Rb2NaUBr6 (P2_1/c); r2SCAN+U; average Bader volume per Rb atom: 30.1 Å³; average Bader volume per Na atom: 9.8 Å³; average Bader volume per U atom: 22.7 Å³; average Bader volume per Br atom: 44.4 Å³
Ba2ScUO6 (Fm-3m); r2SCAN+U; electron effective mass m*: 3.10 m_e
Y3Pd2PtIn3 (P-62m); r2SCAN meta-GGA; mean Bader effective charge Q_B of Y: 1.69 e; mean Bader effective charge Q_B of Pd: -1.58 e; mean Bader effective charge Q_B of Pt: -1.60 e; mean Bader effective charge Q_B of In: -0.11 e
Eu2PdH6 (I4/mmm); r2SCAN meta-GGA; calculated band gap: 0.00 eV